First-principles data

Within rev-vdW-DF2, N2 Nb1 Ti1 (space group No. 123) (uniaxial [001] strain of -0.5%) is found to have a density of states within about 0.2 eV of the Fermi energy of 0.447 states/eV per atom, a ⟨v_F⟩ of 8.124 10⁵ m/s, a strain energy per atom of 0.526 meV atom⁻¹ and a uniaxial stress σ (positive in tension) of -3.251 GPa. Within PBEsol, C3 Nb3 Ta1 (space group No. 160) is found to have a density of states within about 0.2 eV of the Fermi energy of 0.361 states/eV per atom. Within PBE+D3, Sn3As5 (space group R3m) (at 1 GPa) (remark: doubtful) is found to have a density of states within about 0.2 eV of the Fermi energy of 0.295 states/eV per atom. Within LDA, ordered PdGe0.25Si0.75 (space group No. 146) is found to have a density of states within about 0.2 eV of the Fermi energy of 0.281 states/eV per atom. Within WC, HfTe2 (space group P-3m1) is found to have a density of states within about 0.2 eV of the Fermi energy of 0.310 states/eV per atom and a ⟨v_F⟩ of 5.223 10⁵ m/s. Pd1 Pt1 Si2 (space group No. 31) (under uniaxial strain of +2.4% in the [100] direction, other dimensions fixed) was studied in r2SCAN, where its density of states within about 0.2 eV of the Fermi energy equals 0.216 states/eV per atom. Within PBE, Al1 Mo6 Ti1 (space group No. 200) is found to have a density of states within about 0.2 eV of the Fermi energy of 0.718 states/eV per atom. Co1 Fe2 Ni1 (space group No. 44) was studied in r2SCAN+rVV10, where its density of states within about 0.2 eV of the Fermi energy equals 0.718 states/eV per atom, its ⟨v_F⟩ equals 3.154 10⁵ m/s, its spin polarization around the Fermi energy equals -63.47 % and its maximum site-projected spin moment equals 2.848 Bohr magnetons. Cd3 Se1 Te2 (space group No. 164) was studied in RPBE+SOC, where its density of states within about 0.2 eV of the Fermi energy equals 0.320 states/eV per atom. Mo5Cr2 (space group Fmmm) was studied in r2SCAN, where its density of states within about 0.2 eV of the Fermi energy equals 0.661 states/eV per atom. Within PBE, Nb2 O6 Pb1 Sr1 (space group No. 123) (biaxial ε_∥ = +3%, (001) plane) is found to have a density of states within about 0.2 eV of the Fermi energy of 0.339 states/eV per atom, a strain energy per atom of 24.28 meV atom⁻¹ and an average in-plane stress (tensile positive) of 9.162 GPa. Within PBE+D3, K2Al3Ga3 (space group R3m) (on the lattice of K2In3Ga3) is found to have a density of states within about 0.2 eV of the Fermi energy of 0.267 states/eV per atom. Within r2SCAN, a sheet of ReTe2 is found to have a density of states within about 0.2 eV of the Fermi energy of 0.603 states/eV per atom. Within LDA, Nb1 Se2 Ta2 Te4 (space group No. 8) is found to have a density of states within about 0.2 eV of the Fermi energy of 0.351 states/eV per atom. Al5 Cd3 (space group No. 10) was studied in optB88-vdW, where its density of states within about 0.2 eV of the Fermi energy equals 0.365 states/eV per atom. C1 Ga4 (space group No. 215) was studied in PBEsol, where its density of states within about 0.2 eV of the Fermi energy equals 0.338 states/eV per atom. ordered Si0.5Sn0.5 (space group No. 160) was studied in PBEsol (remark: doubtful), where its density of states within about 0.2 eV of the Fermi energy equals 0.108 states/eV per atom. Within PBEsol, Ag2 Al1 Co1 (space group No. 123) (at 2 gigapascals) (remark: doubtful) is found to have a density of states within about 0.2 eV of the Fermi energy of 0.575 states/eV per atom. Within revPBE, Ge1 O6 Pb1 Sr2 (space group No. 123) (in the Sr2PbSnO6 lattice) (remark: doubtful) is found to have a density of states within about 0.2 eV of the Fermi energy of 0.168 states/eV per atom. ordered CuS0.5Se0.5 (space group No. 99) was studied in LDA, where its density of states within about 0.2 eV of the Fermi energy equals 0.662 states/eV per atom, its ⟨v_F⟩ equals 4.453 10⁵ m/s, its arithmetic mean of the Voigt and Reuss shear moduli equals 19.36 GPa, its Young's modulus (Voigt–Reuss–Hill average) equals 51.89 GPa, its C11 equals 94.12 GPa and its C12 equals 51.70 GPa. Within PBEsol, TaNbGa6 (space group P4/mmm) (-1.5% biaxial strain in the (001) plane) is found to have a density of states within about 0.2 eV of the Fermi energy of 0.155 states/eV per atom, a strain energy per atom of 8.291 meV atom⁻¹ and an average in-plane stress (tensile positive) of -5.741 GPa. Within revPBE, ordered GaTe0.5Se0.5 (space group No. 166) is found to have a density of states within about 0.2 eV of the Fermi energy of 0.405 states/eV per atom. A sheet of Ta3Se4S2 (on the lattice of Pt3Se4S2) was studied in PBE, where its density of states within about 0.2 eV of the Fermi energy equals 0.531 states/eV per atom. Within PBE, CaF2-type cobalt disilicide is found to have a density of states within about 0.2 eV of the Fermi energy of 0.350 states/eV per atom and a ⟨v_F⟩ of 7.363 10⁵ m/s. Within r2SCAN, C1 Ge3 Si3 Sn1 (space group No. 6) (biaxial ε_∥ = +2%, (001) plane) is found to have a density of states within about 0.2 eV of the Fermi energy of 0.114 states/eV per atom, a strain energy per atom of 8.220 meV atom⁻¹ and an average in-plane stress (tensile positive) of 3.296 GPa. Within LAK, ordered W0.5Mo0.5N (space group No. 25) is found to have a density of states within about 0.2 eV of the Fermi energy of 0.514 states/eV per atom and a ⟨v_F⟩ of 5.539 10⁵ m/s. Ge2 Ir1 Mo1 (space group No. 4) (biaxial ε_∥ = -1.6%, (001) plane) was studied in PBEsol, where its density of states within about 0.2 eV of the Fermi energy equals 0.626 states/eV per atom, its strain energy per atom equals 4.190 meV atom⁻¹ and its average in-plane stress (tensile positive) equals -2.993 GPa. Within PBEsol, NbV2MoS6 (space group R3) (+1% biaxial strain in the (0001) plane) is found to have a density of states within about 0.2 eV of the Fermi energy of 0.658 states/eV per atom, a spin polarization around the Fermi energy of 21.93 %, a maximum site-projected spin moment of 0.617 Bohr magnetons, a strain energy per atom of 0.623 meV atom⁻¹ and an average in-plane stress (tensile positive) of 0.905 GPa. Li2FeTe2 (space group P-4m2) (-0.5% biaxial strain in the (001) plane) was studied in PBE (remark: not the ground state), where its density of states within about 0.2 eV of the Fermi energy equals 0.834 states/eV per atom, its spin polarization around the Fermi energy equals -96.82 %, its maximum site-projected spin moment equals 3.324 Bohr magnetons, its strain energy per atom equals 0.180 meV atom⁻¹ and its average in-plane stress (tensile positive) equals -0.224 GPa. Br6 Cs2 Hg1 P1 (space group No. 123) was studied in MS2, where its density of states within about 0.2 eV of the Fermi energy equals 0.116 states/eV per atom. Within LDA, Mo5 Ta1 (space group No. 65) (remark: doubtful: the average over energy may be far from the value at the Fermi level itself, and can even change the other way) is found to have a density of states within about 0.2 eV of the Fermi energy of 0.539 states/eV per atom. Within r2SCAN, Al1 Gd2 Mn1 O6 (space group No. 148) is found to have a density of states within about 0.2 eV of the Fermi energy of 0.357 states/eV per atom, a spin polarization around the Fermi energy of 100 % and a maximum site-projected spin moment of 6.765 Bohr magnetons.